First-principles data

Crystal	Symmetry	Theory	Result
CsBaNpBr6	P-31c	r2SCAN+U	neptunium 5f band centre (filled states only, valence band top at zero) -0.29 eV; 4p-projected electron count per Br site in the occupied bands 5.6; bromine 4p band centre (filled states only, valence band top at zero) -2.24 eV
Zr4AuZnC2	P-6m2	r2SCAN	dip position in the reflection spectrum 600 nm; R at the reflectance dip 33 %